Simulation summary

Calculations on Hf3BN2 (Cmcm) with DFT-PBEsol yield a calculated E_gap of 0.00 eV. With the study of a defect (r2SCAN, against HSE06's band edges), we obtain for a substitutional Ti atom in diamond-cubic Ge (Fd-3m) a ΔHf of the defect at EF = E_VBM + Eg/2 in its most favorable growth limit of 2.95 eV. With DFT-r2SCAN, we obtain for the (10-10) surface of GaInZn2O5 (P63/mmc) an ionization potential of 6.32 eV. Calculations on HfLa2N3 (Immm) with DFT-r2SCAN yield a calculated E_gap of 0.00 eV. With r2SCAN+rVV10, we obtain for Hf3Si2 (P4/mbm) a Wulff shape elongation of 1, a flatness of the minimum-surface-energy crystal shape of 1.01, a ⟨γ⟩_Wulff of 2.43 J/m2, a formation energy of a 5 nm nanoparticle of -0.529 eV atom⁻¹ and a sphericity Ψ of the equilibrium particle shape of 0.96. With r2SCAN+rVV10, we obtain for the (110) surface of chalcopyrite SnMgAs2 (I-42d) (against: GaAs) a semilocal ionization energy of 5.35 eV and an electron affinity χ from a semilocal functional of 4.45 eV. Calculations on AlLiGeS4 (I-4) with DFT-HSE06 yield a calculated E_gap of 3.75 eV. With DFT-r2SCAN, we obtain for the (01-15) surface of Y2Fe3Al (R-3m) a γ_surf of 1.47 J/m2. With DFT-PBEsol, we obtain for InV2N (P63/mmc) a bulk elastic modulus of 173 GPa. Calculations on Al4Co5Mn (P4/mmm) with DFT-r2SCAN yield an elastic shear modulus of 124 GPa and a Young's modulus of 304 GPa. Calculations on a Zn atom occupying an Al lattice site in Al2GeTe (I-42d) with a hydrogen-like model (on r2SCAN+rVV10's band mass) (remark: a hydrogen-like estimate) yield an acceptor ionization energy ΔEA from the valence band edge of 0.04 eV and a depth ΔE of the deepest defect level from the closer of Ec and Ev of 0.04 eV. Calculations on the (151) surface of Nb5B6 (Cmmm) with DFT-r2SCAN yield a γ_surf of 3.08 J/m2.